Computed values

AlAsFeMn [P21], under uniaxial strain of -1% in the [100] direction by LAK => magnetic moment 1.11 μB/atom
HfTiN2 [P4/mmm] by PBEsol => density of electronic states g(E) within roughly 0.4 eV on either side of the Fermi level 0.375 states/eV per atom